1. reaction Ru(Me-amd)2(CO)2* → Ru(Me-amd)(CO)2* + Me-amd* on Al/Ru-terminated RuAl(110), Me-amd: N,N'-dimethylacetamidinate: optB88-vdW//rev-vdW-DF2 (remark: the same calculation in rev-vdW-DF2 missed its lab check) transition-state energy relative to the adsorbed reactant 0.47 eV, apparent activation energy relative to the gas-phase reactant -3.68 eV